HSE06+D3 run on rock-salt CaSe finished: low-frequency dielectric constant = 10; vs measured: static permittivity = 7.8
r2SCAN+rVV10 run on BiMg2VO6 (No. 62) finished: low-frequency dielectric constant = 12